Simulation summary

[r2SCAN+rVV10] Y-doped wurtzite GaN with Y on 8.33% of cation sites, (0001) film at -1% biaxial strain, one quasi-random Ga44Y4N48 cell, lowest unconstrained path found for polarization reversal in 48 formula units: volume per cation site (TS) = 23.74 Å^3, axial ratio c/a at the transition state = 1.674, computed band gap Eg (at the transition state) = 2.3 eV
[r2SCAN+rVV10] Lu-doped wurtzite AlN with Lu on 16.7% of cation sites, (0001) film at -2% biaxial strain, one quasi-random Al40Lu8N48 cell: crystal volume per cation-sublattice site = 21.94 Å^3, lattice parameter ratio c/a = 1.632, ū (cell-averaged internal parameter) = 0.3792, (σxx + σyy)/2 with z along the plane normal, tensile positive = -8.0 GPa
[r2SCAN+rVV10] rock salt ZnO with uncompensated vacancies on 4.17% of the O sites, stress-free, Zn48O46 cell: crystal volume per cation-sublattice site = 19.17 Å^3
[r2SCAN+rVV10] Pca2_1 Hf0.5Zr0.5O2:(Al,Ce) with 12.5% Al and 6.25% Ce on the cation sublattice and 3.12% charge-compensating V_O on the O sublattice, stress-free, one quasi-random Hf13Zr13Al4Ce2O62 cell: crystal volume per cation-sublattice site = 33.26 Å^3, ⟨δ_polar⟩ of the anions from fluorite sites = 0.205 Å
[r2SCAN+rVV10] yttrium-doped ZrO2 in the polar Pca2_1 phase, Y on 6.25% of cation sites with compensating V_O on 1.56% of O sites, (001) film at -2% biaxial strain, one quasi-random Zr30Y2O63 cell: crystal volume per cation-sublattice site = 33.35 Å^3, ⟨δ_polar⟩ of the anions from fluorite sites = 0.282 Å, (σxx + σyy)/2 with z along the plane normal, tensile positive = -9.4 GPa
[r2SCAN+rVV10] P42/nmc-phase ZrO2 whose cation sites are 12.5% Gd and whose O sites are 3.12% vacant, the vacancies compensating the dopant, stress-free, one quasi-random Zr28Gd4O62 cell: crystal volume per cation-sublattice site = 34.12 Å^3
[r2SCAN+rVV10] La-doped wurtzite Al0.75Sc0.25N with La on 8.33% of cation sites, (0001) film at +2% biaxial strain, one quasi-random Al32Sc12La4N48 cell, uniform polarization reversal through the layered hexagonal structure: volume per cation site (TS) = 22.35 Å^3, axial ratio c/a at the transition state = 1.364, computed band gap Eg (at the transition state) = 1.8 eV
[r2SCAN+rVV10] Ce-doped polar orthorhombic ZrO2 (Pca2₁) with Ce on 6.25% of cation sites, clamped to the polar phase's (001) plane at +1% biaxial strain, in its own lowest orientation, one quasi-random Zr30Ce2O64 cell: crystal volume per cation-sublattice site = 34.72 Å^3, (σxx + σyy)/2 with z along the plane normal, tensile positive = 2.8 GPa
[r2SCAN+rVV10] B-Y co-doped wurtzite AlN with 8.33% B and 8.33% Y on the cation sites, stress-free, one quasi-random Al40B4Y4N48 cell: crystal volume per cation-sublattice site = 21.10 Å^3, lattice parameter ratio c/a = 1.577, ū (cell-averaged internal parameter) = 0.3828
[r2SCAN+rVV10] P42/nmc-phase ZrO2 whose cation sites are 6.25% Ga and whose O sites are 1.56% vacant, the vacancies compensating the dopant, clamped to the polar phase's (001) plane at -2% biaxial strain, in its own lowest orientation, one quasi-random Zr30Ga2O63 cell: crystal volume per cation-sublattice site = 32.62 Å^3, (σxx + σyy)/2 with z along the plane normal, tensile positive = -7.1 GPa
[r2SCAN+rVV10] Gd-substituted m-phase HfO2 (P21/c) with a Gd cation fraction of 6.25% and a compensating O-vacancy fraction of 1.56%, clamped to the polar phase's (111) plane at -2% biaxial strain, in its own lowest orientation, one quasi-random Hf30Gd2O63 cell (remark: the monoclinic phase is strongly distorted): crystal volume per cation-sublattice site = 34.36 Å^3, (σxx + σyy)/2 with z along the plane normal, tensile positive = -2.1 GPa
[r2SCAN+rVV10] P42/nmc-phase ZrO2 whose cation sites are 6.25% Bi and whose O sites are 1.56% vacant, the vacancies compensating the dopant, stress-free, one quasi-random Zr30Bi2O63 cell: crystal volume per cation-sublattice site = 34.05 Å^3